Calculated properties

According to PBEsol ΔSCF on r2SCAN+rVV10 geometries, a Hf atom (in C9H24HfN3; bonded to 3 N, and to 3 O of the surface) of the adsorbed product of the step Hf(NEtMe)4 → Hf(NEtMe)3* + NEtMe* on bare (-111) surface of monoclinic ZrO2 (coverage 0.75 per nm²) (remark: its lab check passed, but had no case like this; its calibration, in a metal, may not carry over; the product may have lower forms; less sure for a transition metal in a compound) has a Hf 4f7/2 BE (vs. E_vac of the adsorbate-free surface, one-point calibration to experiment) of 20.87 eV.
At the r2SCAN + dilute-defect thermodynamics level, orthorhombic Ru2Si [Pnma] (0.2 at.% excess Si) (remark: this method missed its lab check on diffusion in compounds; a lower path may exist) shows an effective activation energy for diffusion along b via the Ru antisite-vacancy pair at 300 °C (formation + migration) of 8.61 eV, an effective activation energy for diffusion along b via the Si antisite-vacancy pair at 300 °C (formation + migration) of 2.12 eV, a total effective activation energy along b for diffusion by vacancy pairs (divacancies) at 300 °C, formation plus migration of 5.87 eV and an effective activation energy for diffusion via Si interstitials along the b axis at 300 °C (formation + migration) of 3.06 eV.
According to scalar-relativistic r2SCAN, a pair of neutral Mg and Mo atoms in vacuum (lowest electronic state found, head-on collision, by centre-of-mass energy) (remark: not checked against measurements) has a r_min at 1000 eV of 0.501 Å and a r_min at 3000 eV of 0.3298 Å.
At the LAK on r2SCAN geometries level, SiGe (F-43m) with Al replacing 3.7% of the Ge atoms (8.7×10²⁰ cm⁻³) (ordered alloy, periodic array of neutral dopants, at the undoped r2SCAN lattice, no spin-orbit coupling) (remark: not checked against measurements) shows a Fermi level penetration into the valence band (rigid bands of the pure host, same hole density) of 0.321 eV and a DOS(E_F) of the pristine host under equivalent rigid-band hole doping of 4.4e+21 per eV per cm³.
According to PBE0-D3(BJ)//ωB97X-D3(BJ), dissociative ionization of gas-phase MoBr(CO) by electron impact to give Mo(CO)⁺ + Br + 2e⁻ (remark: not checked against measurements) has a reaction threshold energy from thermochemistry at 0 K of 10.64 eV.
At the scalar-relativistic Hartree-Fock level, a pair of neutral Se and Ir atoms in vacuum (lowest electronic state found, relative to the separate atoms) (remark: not checked against measurements) shows an interaction energy ΔE_int at 0.35 Å of 8957.7 eV, an interaction energy ΔE_int at 0.4 Å of 6142.6 eV, an interaction energy ΔE_int at 0.45 Å of 4337.5 eV, an interaction energy ΔE_int at 0.5 Å of 3101.3 eV, an interaction energy ΔE_int at 0.6 Å of 1620.9 eV and an interaction energy ΔE_int at 0.7 Å of 909.7 eV.
At the ωB97M-V//ωB97X-D3(BJ) level, the gas-phase dissociation TiCpF3⁺ → TiCpF2 + F⁺ (remark: not checked against measurements) shows a ΔE_diss(0 K) of 13.21 eV.
According to CCSD(T)//ωB97X-D3(BJ), the gas-phase dissociative electron attachment e⁻ + InH(OEt) → In(OEt)⁻ + H (remark: not checked against measurements) has a reaction threshold energy from thermochemistry at 0 K of 0.65 eV.
According to RPBE//rev-vdW-DF2, BH2OC(CF3)(CHC(CF3)(O))/Rh(111) (remark: the same calculation in rev-vdW-DF2 missed its lab check; a bond is so stretched that an adsorbate may be little more than its pieces; some starts fell apart, so it may be short-lived) has a binding energy to the surface (negative if bound) of -0.15 eV and a ΔE_f (references: BH3(g), H2O(g), CH4(g), HF(g), H2(g)) of 9.89 eV.
According to r²SCAN, the F interstitial (F_i) in cubic aluminum (Al) [Fm-3m] (most stable site, F next to 4 Al) has a F LVM energy (lowest of 3 modes, fixed host) of 27 meV, a F vibrational energy ħω (middle of three modes, frozen host lattice) of 27 meV and a highest F vibrational frequency ħω in the rigid-lattice approximation of 27 meV.
According to harmonic transition-state theory on optB88-vdW//rev-vdW-DF2, the elementary step SiClN(CH3)2* + * → SiN(CH3)2* + Cl* on tetragonal WSi2(112) with Si termination (remark: the same calculation in rev-vdW-DF2 missed its lab check on barriers) has a lg(k_fwd/s⁻¹) at 200 °C of 8.1, a lg(k_fwd/s⁻¹) at 300 °C of 8.9, a lg(k_fwd/s⁻¹) at 400 °C of 9.5 and a log10 of the reverse rate constant in s⁻¹ at 300 °C, per site at unit coverages of 6.8.
At the r2SCAN+rVV10 level, a free-standing (110) film of 11 cation layers cut from zinc blende (F-43m) GaN (indexed on a 4.5 × 4.5 × 4.5 Å cell, bare) (remark: not checked against measurements) shows a bond length averaged over cation layer 1 as counted from each of the two surfaces of 1.868 Å, a bond length averaged over cation layer 2 as counted from each of the two surfaces of 1.949 Å, a bond length averaged over cation layer 3 as counted from each of the two surfaces of 1.954 Å, a bond length averaged over cation layer 4 as counted from each of the two surfaces of 1.948 Å, a bond length averaged over cation layer 5 as counted from each of the two surfaces of 1.948 Å and a bond length averaged over cation layer 6 as counted from each of the two surfaces of 1.948 Å.
According to LAK + Boltzmann transport with a constant mean free path, YAl2Si2 [P-3m1] (r2SCAN structure) (remark: the same calculation in r2SCAN missed its lab check; so anisotropic that a polycrystal's value can lie far from the mean) has a Hall carrier density at 295 K from the absolute value of the average Hall coefficient of 1.07 ×10²² cm⁻³ and a μ_Hall/ℓ (T = 295 K, MFP ℓ in nm) of 3.30 cm2/V·s.
According to r2SCAN-D4//ωB97X-D3(BJ), gaseous BClI (name: chloroiodoboron) has an adiabatic ionization energy (AIE) of 7.15 eV.
According to GGA-PBEsol, Os on Si's site paired with one Si vacancy in OsSi [Pm-3m] (remark: not checked against measurements; uses lower magnetic states in which it wasn't relaxed) has a binding energy (positive means attraction) for Si vacancy and Os on Si's site of 0.30 eV.
According to r2SCAN+rVV10, P21/c ZrO2 with 18.8% of the cations replaced by Lu, charge-balanced by O vacancies at 4.69% site concentration (stress-free, one quasi-random Zr26Lu6O61 cell) (remark: the monoclinic phase is strongly distorted) has a mean Born dynamical charge of Lu of 3.82 e, a mean Born dynamical charge of Zr of 5.20 e and a mean Born dynamical charge of O of -2.59 e.
According to r2SCAN+rVV10//rev-vdW-DF2, ring scission of cyclo[CCCHCHCH]* giving the open chain CCHCHCHC* on Al-terminated Al3Ta(110) (remark: not checked against measurements) has a ΔE of reaction with adsorbates at infinite separation of 0.36 eV.
According to rev-vdW-DF2, the cyclic fragment cyclo[C(CH2CH3)(SiI3)CHCHCHCH] on Ru/Si-terminated RuSi(110) with CsCl-type structure has a smallest bond length between I of the adsorbate and Ru of the surface of 2.81 Å, a largest C-C bond length inside the adsorbate of 1.54 Å, a C–Si bond length in the adsorbate of 1.94 Å and a longest silicon-iodine bond length in the adsorbate of 2.55 Å.
At the r2SCAN+rVV10 level, the reaction O-H* + Mo(MeCp)(CO)2(NO) → O-Mo(CO)2(NO)* + MeCpH (Mo(MeCp)(CO)2(NO) = dicarbonyl(methylcyclopentadienyl)(nitrosyl)molybdenum) on methylated amorphous SiO2 with 2.8 Si-CH3/nm² and 1.4 OH/nm² (model of SiOCH) (1.45 nm² cell) (remark: one patch of a glass that a learned potential made; the slab may have a lower form) shows a H–C separation at the saddle point for the bond that forms of 1.36 Å, a Mo–O separation at the saddle point for the bond that forms of 2.17 Å, a d_TS(O–H) of the bond cleaved in the reaction of 1.24 Å, a Mo-C interatomic distance at the TS geometry (min. of 5 bonds broken in the reaction) of 2.47 Å, a longest of the 5 scissile Mo–C bond lengths in the TS geometry of 3.19 Å and a lower bound on the imaginary frequency of the transition state of 999 cm-1.
At the rev-vdW-DF2 level, cyclo-CCHCH2CH2CHCH adsorbed on Co(0001) shows a q_ads (Bader) of -0.56 e, a ΔWF on adsorption, 0.85 nm² per adsorbate of -1.01 eV and an ω_max of the adsorbate (harmonic) of 3006 cm-1.
According to HSE06-D3(BJ)//r2SCAN+rVV10 with a ωB97M-V cluster correction, the etch step (*N)2SnF2 + HCl(g) → (*N)SnClF2 + *NH (HCl breaking the Sn-N back bond; once the site has reacted with 1 HF; Sn in place of the reacting Si atom; the site also has a dative bond to *NH2) on NH2/NH-terminated β-Si3N4(0001) (6.0 NH2/nm², 6.0 NH/nm²) (1.50 nm² cell) (remark: not checked against measurements) has a relative energy of the product (separated reactants = 0) of -0.10 eV.
According to HSE06 on r2SCAN geometries, a Ga atom (bonded to 4 O; 2.70 Å from the defect) at an O vacancy (charge +2; the missing O was bonded to 1 In, 1 Ga and 1 Zn; nearest metals Zn at 2.3 Å, In at 2.6 Å, Ga at 2.7 Å, Zn at 3.2 Å and In at 3.4 Å) in a-InGaZnO4 (remark: such values missed their lab check; a learned potential made the glass) has a ⁷¹Ga quadrupole coupling C_Q (eQV_zz/h) of 16.0 MHz.
According to rev-vdW-DF2, cyclo-C(CH2CH)CH(O)CHCHCHCH adsorbed on Ru(10-11) has a smallest bond length between C of the adsorbate and Ru of the surface of 2.05 Å, a smallest bond length between O of the adsorbate and Ru of the surface of 2.08 Å, a largest C-C bond length inside the adsorbate of 1.53 Å and a C–O bond length in the adsorbate of 1.46 Å.
According to PBE0-D3(BJ)//ωB97X-D3(BJ), the gas-phase dissociative electron attachment e⁻ + InMe3(NMe3) → InMe2(NMe3)⁻ + CH3 (remark: not checked against measurements) has a reaction threshold energy from thermochemistry at 0 K of 1.97 eV.